First-principles data

W atom occupying an Ni site in amorphous Ni$_{50}$Zr$_{50}$, unweighted average over sites by RPBE on r2SCAN geometries (remark: not checked against measurements; a learned potential made the glass; only 2 sites gave a value) → E$_{sub}$ (vs. bulk W and bulk Ni) 1.74 eV